Crystal  Space group  Case  Theory  Remark  Result
Zr<sub>3</sub>PtCu<sub>2</sub>Al<sub>3</sub>  P31m  neutral vacant Cu site, calculated in a cell of 27 atoms  HISS  -  N(E) within ~0.4 eV of E<sub>F</sub> 0.425 states/eV per atom
Cr3Si-type Ti<sub>3</sub>Pt  -  -  vdW-DF-cx  -  N(E) within ~0.4 eV of E<sub>F</sub> 1.220 states/eV per atom
CaAuBi  Cmc2<sub>1</sub>  Ge substituting for Bi, 1 of 8 replaced  r2SCAN meta-GGA  -  N(E) within ~0.4 eV of E<sub>F</sub> 0.140 states/eV per atom
Sc<sub>6</sub>Se<sub>2</sub>S<sub>3</sub>  C2/m  Cl substituting for S (site 2 of 2), 1 of 9 replaced  optB88-vdW  -  N(E) within ~0.4 eV of E<sub>F</sub> 0.613 states/eV per atom
Sc<sub>3</sub>Sn<sub>3</sub>Si<sub>2</sub>  P-62m  -  GGA-PBEsol  -  N(E) within ~0.4 eV of E<sub>F</sub> 0.585 states/eV per atom
Sc<sub>4</sub>RuRh<sub>2</sub>Sn  R-3m  neutral Sc-on-Ru antisite, calculated in a cell of 32 atoms  r²SCAN+SOC  -  N(E) within ~0.4 eV of E<sub>F</sub> 0.586 states/eV per atom
ordered InAs<sub>0.4</sub>Sb<sub>0.6</sub>  C2/m  neutral O interstitial defect, calculated in a cell of 30 atoms  r2SCAN meta-GGA  -  N(E) within ~0.4 eV of E<sub>F</sub> 0.427 states/eV per atom
Sc<sub>4</sub>PdGa<sub>3</sub>  Pmm2  neutral vacant Ga site (site 1 of 3), calculated in a cell of 32 atoms  HSE06 hybrid DFT  -  N(E) within ~0.4 eV of E<sub>F</sub> 0.554 states/eV per atom
IrAu2Zn5  C2/m  -  vdW-DF2  -  N(E) within ~0.4 eV of E<sub>F</sub> 0.287 states/eV per atom
Hf<sub>7</sub>ZrC<sub>3</sub>N<sub>5</sub>  P3m1  O substituting for N (site 1 of 5), 20% O-doped  HSE06 hybrid DFT  -  N(E) within ~0.4 eV of E<sub>F</sub> 0.211 states/eV per atom
MgLa<sub>3</sub>Al<sub>2</sub>  P4/mmm  Zn substituting for Al, 1 of 8 replaced  HISS  -  N(E) within ~0.4 eV of E<sub>F</sub> 0.546 states/eV per atom
La<sub>5</sub>Rh<sub>2</sub>In  Fmmm  -  r2SCAN meta-GGA  -  N(E) within ~0.4 eV of E<sub>F</sub> 0.998 states/eV per atom
CaIrFeGe<sub>2</sub>  I-4m2  Cu substituting for Fe, 1 of 5 replaced  HSE06 hybrid DFT  -  N(E) within ~0.4 eV of E<sub>F</sub> 0.315 states/eV per atom; spin polarisation in the vicinity of the Fermi level 15.80 %; net spin magnetisation per cell 12.41 Bohr magnetons; largest local spin magnetic moment μ<sub>spin</sub> 3.193 Bohr magnetons
ScNbSi  P4/nmm  -  rSCAN  -  N(E) within ~0.4 eV of E<sub>F</sub> 0.730 states/eV per atom
YZr<sub>2</sub>Ga<sub>9</sub>  P4/mmm  Ta substituting for Zr, 1 of 4 replaced  DFT-LDA  -  N(E) within ~0.4 eV of E<sub>F</sub> 0.394 states/eV per atom
fluorite PuO<sub>2</sub>  -  -  v2-sregTM  doubtful  N(E) within ~0.4 eV of E<sub>F</sub> 0.795 states/eV per atom; spin polarisation in the vicinity of the Fermi level 100 %